Calculated properties

ωB97X-D3(BJ) run on gaseous B(iPr)3⁺, doublet, cation of: triisopropylborane finished: Hirshfeld partial charge on boron = 0.27 e, least positive Hirshfeld charge on one isopropyl ligand = 0.15 e, most positive Hirshfeld charge on one isopropyl ligand = 0.42 e, Hirshfeld atomic spin population of boron = 0.19, lowest Hirshfeld spin population on one isopropyl ligand = 0.10, highest Hirshfeld spin population on one isopropyl ligand = 0.59
ωB97X-D3(BJ) run on gaseous BMe2(Me-amd), name: (N,N'-dimethylacetamidinato)dimethylborane finished: Hirshfeld partial charge on boron = 0.11 e, q_Hirshfeld per Me ligand = -0.13 e, Hirshfeld population analysis charge on the N,N'-dimethylacetamidinato ligand = 0.15 e